{"compound": "K12Fe24O41", "space_group": "No. 10", "method": "r²SCAN+U", "remark": "the magnetic order is undecided", "maximum on-site magnetic moment [μB]": 4.02, "volume magnetization μ0M [T]": 0.22, "energy of the lowest non-ferromagnetic order relative to the ferromagnetic state [meV per magnetic atom]": -166}
{"compound": "Ba2Nb3O9", "space_group": "No. 123", "method": "r²SCAN", "average volume per atom [Å³ per atom]": 14.1}
{"compound": "CsKCoO3", "space_group": "No. 40", "method": "r²SCAN+U", "maximum on-site magnetic moment [μB]": 2.84, "volume magnetization μ0M [T]": 0.00, "energy of the lowest non-ferromagnetic order relative to the ferromagnetic state [meV per magnetic atom]": -263}
{"compound": "Ag2Mn3O8", "space_group": "No. 5", "method": "r²SCAN+U", "magnetic moment per atom [μB per atom]": 0.54}
{"compound": "ordered Cs1.5Rb0.5O", "space_group": "No. 166", "method": "r²SCAN+rVV10", "mass density [g/cc]": 4.60, "energy relative to competing phases [meV per atom]": 16, "atomisation energy per atom [eV/atom]": 2.64}
{"compound": "LaNb2O6", "space_group": "No. 51", "method": "r²SCAN", "mass density [g/cc]": 5.60, "energy relative to competing phases [meV per atom]": 28, "atomisation energy per atom [eV/atom]": 6.95, "Fermi-level density of states [per eV per atom]": 0.32}
{"compound": "PbFCl-type LaSeF", "space_group": "P4/nmm", "method": "r²SCAN, Reuss's bound at 300 K", "Reuss bulk modulus KR at room temperature (r2SCAN) [GPa]": 83}
{"compound": "Mg2Rh5H13", "space_group": "No. 123", "method": "r²SCAN", "mass density [g/cc]": 5.41, "atomisation energy per atom [eV/atom]": 3.16, "Fermi-level density of states [per eV per atom]": 0.14}